DFT results

| Formula | Case | Theory | Cu-L bond length in the reactant (L = leaving ligand, bound through N) [Å] | Total Wiberg-Mayer bond order to the leaving ligand | Relaxed force constant of the breaking bond [N/m] | q_Bader(leaving ligand) in the reactant [e] | Electronic dissociation energy to unrelaxed fragments [kJ/mol] |
|---|---|---|---|---|---|---|---|
| gas-phase reaction Cu(hfac)2(NMe3) → Cu(hfac)2 + NMe3 | hfac: hexafluoroacetylacetonato | PBE0-D3(BJ) | 2.056 | 0.29 | 102 | 0.21 | 169 |